1. Cd2MnBr6 (P-31m): HSE06 hybrid DFT computed electronic band gap 3.85 eV
2. TlErP2Se6 (P21): r2SCAN+rVV10 energy separation ΔE to the next valence band 0.11 eV
3. La6FeTe2 (P-62m): r2SCAN+rVV10 ρ × λ (worst axis) 60.3 ×10⁻¹⁶ Ω m²
4. ZrPd6Al (#123): r2SCAN meta-GGA elastic shear modulus 73.5 GPa, E-modulus 195 GPa, Poisson's ratio ν 0.32, volumetric mass density 10.3 g/cm^3, incompressibility K 183 GPa, A^U 0.70
5. BaNi2Si (#59): r2SCAN meta-GGA absorption cross section per unit volume of a small sphere in water from 400 to 700 nm 22 μm²/μm³, absorption cross section per unit volume of a small sphere in water from 700 to 1350 nm 5.0 μm²/μm³
6. NaAg(NO2)2 (#43): r2SCAN meta-GGA bulk-to-shear modulus ratio 2.56, P-wave velocity VP 3.45 km s⁻¹, speed of sound (transverse waves) 1.75 km s⁻¹, mean sound velocity vm 1.96 km s⁻¹, Debye temperature 244 K, minimum phonon thermal conductivity 0.67 W/m·K
7. DyCo3B2 (P6/mmm): r2SCAN meta-GGA L* (CIELAB colour) 78, color coordinate a* 0.00, b* (CIELAB color) 5, C* 5
8. Ca8AuSb5 (#82): r2SCAN+rVV10 density of states effective mass for electrons 5.4 m_0, conduction-band effective DOS at 300 K 3.2e+20 per cm³, E_CB2 − E_CB1 0.16 eV, valence-band hole effective mass 0.89 m_0, hole DOS mass mdh 2.1 m_0, effective density of states in the valence band at 300 K 7.7e+19 per cm³
9. Mg5ZrPd4 (#123): r2SCAN meta-GGA E_form -0.55 eV per atom
10. Cu2MgO4 (#156): r2SCAN meta-GGA E_form -1.24 eV per atom
11. BaSr2Ga2Al3 (#194): r2SCAN meta-GGA plasma energy 2.66 eV, RMS Fermi velocity 4.48 ×10⁵ m/s, interconnect figure of merit ρλ 33.2 ×10⁻¹⁶ Ω m², minimum plasma frequency 1.95 eV, ωp,max 2.95 eV, resistivity × MFP along the best axis 29.0 ×10⁻¹⁶ Ω m²
12. Pd2CuSb (Fm-3m): r2SCAN meta-GGA Sb 5p orbital occupancy per atom 3.4, antimony 5p band centre (filled states only, Fermi level at zero) -4.54 eV
13. LaAu2Al4Ge (#129): r2SCAN meta-GGA ρ × λ (worst axis) 39.3 ×10⁻¹⁶ Ω m²
14. Zr6PtAs2 (P-62m): r2SCAN meta-GGA Zr 4d orbital occupancy per atom 3.1, zirconium 4d band centre (filled states only, Fermi level at zero) -1.85 eV, Pt 5d orbital occupancy per atom 8.7, platinum 5d band centre (filled states only, Fermi level at zero) -4.47 eV, As 4s orbital occupancy per atom 1.5, arsenic 4s band centre (filled states only, Fermi level at zero) -11.63 eV
15. CaGa3Ge (#8): r2SCAN meta-GGA plasma energy 4.65 eV, RMS Fermi velocity 8.85 ×10⁵ m/s, interconnect figure of merit ρλ 21.5 ×10⁻¹⁶ Ω m², minimum plasma frequency 3.05 eV, ωp,max 6.55 eV, resistivity × MFP along the best axis 11.9 ×10⁻¹⁶ Ω m²
16. Hf6NiBi2 (P-62m): r2SCAN meta-GGA average Bader charge of Hf 0.91 e, average Bader charge of Ni -2.11 e, average Bader charge of Bi -1.66 e
17. NiRh3Pt4 (#139): r2SCAN meta-GGA plasma energy 6.18 eV, RMS Fermi velocity 4.14 ×10⁵ m/s, interconnect figure of merit ρλ 6.09 ×10⁻¹⁶ Ω m², minimum plasma frequency 5.75 eV, ωp,max 6.38 eV, resistivity × MFP along the best axis 5.79 ×10⁻¹⁶ Ω m²
18. Y3Ag4Al4 (#71): r2SCAN meta-GGA imaginary part of the dielectric constant due to interband transitions at 0.5 eV 78, imaginary part of the dielectric constant due to interband transitions at 0.75 eV 41, imaginary part of the dielectric constant due to interband transitions at 1 eV 31, imaginary part of the dielectric constant due to interband transitions at 1.25 eV 24, imaginary part of the dielectric constant due to interband transitions at 1.5 eV 18, imaginary part of the dielectric constant due to interband transitions at 2 eV 10
19. Nb3SeCl7 (P3m1): r2SCAN+rVV10 volume 22.9 A^3/atom
20. LaPdAlGe2 (#119): HSE06 hybrid DFT computed electronic band gap 0.00 eV
21. AuIn3Ga3Ge2 (#189): r2SCAN meta-GGA E_form 0.04 eV per atom
22. Y2Ru (#140): r2SCAN meta-GGA dNN(Y–Ru) 2.95 Å
23. SrErCuS3 (#63): r2SCAN meta-GGA elastic stiffness C44 0.6 GPa, elastic stiffness C55 38.9 GPa, elastic stiffness C66 47.9 GPa
24. Hf4MoZn3 (#123): r2SCAN meta-GGA (remark: metallic, and in good metals electrons carry most of the heat) bulk-to-shear modulus ratio 2.18, P-wave velocity VP 4.23 km s⁻¹, speed of sound (transverse waves) 2.26 km s⁻¹, mean sound velocity vm 2.52 km s⁻¹, Debye temperature 287 K, minimum phonon thermal conductivity 0.71 W/m·K
25. Ca2AgSbO6 (#11): r2SCAN meta-GGA energy separation ΔE to the next valence band 0.00 eV
26. Sr3Bi2F (#62): r2SCAN+rVV10 N(EF) with SOC 0.25 per eV per atom
27. C26H22O10 (#2): r2SCAN+rVV10 electron effective mass along the a axis 3.0 m_0, me* at 12° from b 42 m_0
28. LiSmGe2 (Pnma): r2SCAN meta-GGA average interband ε₂ between 800 and 2500 nm 18
29. Fr2TlCuF6 (#225): r2SCAN meta-GGA density of states effective mass for electrons 19 m_0, conduction-band effective DOS at 300 K 2.1e+21 per cm³, separation between the lowest conduction band and the next one of the same spin 0.00 eV, valence-band hole effective mass 0.64 m_0, hole DOS mass mdh 1.4 m_0, effective density of states in the valence band at 300 K 4e+19 per cm³
30. SrCoCuGe2 (#119): r2SCAN meta-GGA Co 3d orbital occupancy per atom 7.8, cobalt 3d band centre (filled states only, Fermi level at zero) -2.25 eV, Cu 3d orbital occupancy per atom 9.7, copper 3d band centre (filled states only, Fermi level at zero) -3.53 eV, Ge 4s orbital occupancy per atom 1.6, germanium 4s band centre (filled states only, Fermi level at zero) -8.81 eV
31. Nb12PtZn3 (Pmmm): r2SCAN meta-GGA unscreened free-electron (Drude) plasma energy 3.21 eV, smallest eigenvalue of the unscreened plasma frequency tensor 2.58 eV, lowest plasmon energy ħω_pl 18.94 eV, −ε1/ε2 at 633 nm 0.23, solar absorptance of an opaque sample 32 %, visible light transmittance of a 10 nm film 16 %
32. SrCa5Pd6 (#71): r2SCAN meta-GGA dNN(Ca–Pd) 2.98 Å, dNN(Sr–Pd) 3.15 Å